First-principles data

According to r2SCAN, CdAgCaSi2 [I-4m2, no. 119] has a min. optical phonon freq. at Γ (imag. as negative) of 82.27 cm⁻¹.